DFT results

compound, case, theory, remark, result
Si at the coincidence boundary between Ru (0001) and trigonal α-quartz SiO2 (0001) terminated by O, "preferred site, area per solute 0.82 nm², surface cell ratio 13:4, relative rotation 13.9°, residual SiO2 strain -0.9% / -0.9%", r2SCAN meta-GGA, "an idealized interface, with no sites tried inside the SiO2; a lower, rearranged form isn't counted", solute-to-nearest-O distance for the Si solute 1.64 Å; Bader charge of the Si solute 2.46 e; Voronoi cell volume of the Si solute 9.7 Å3
Si substituting for Ru at the metastable form of the coincidence interface of RuAl(110) with O-terminated α-quartz SiO2(0001), "most stable site, one solute atom per 1.26 nm², matched at 10:6 surface cells, rotated by 0°, SiO2 strained by 1.1% and -1%", r2SCAN meta-GGA, "an idealized interface, with no sites tried inside the SiO2; the partner has distorted; the clean interface may be only metastable; may not be fully relaxed; the host has moments that may be an artifact; the interface was relaxed in a higher electronic state", solute-to-nearest-O distance for the Si solute 1.69 Å; solute-to-nearest-Ru distance for the Si solute 2.31 Å; Bader charge of the Si solute 1.27 e; Voronoi cell volume of the Si solute 14.6 Å3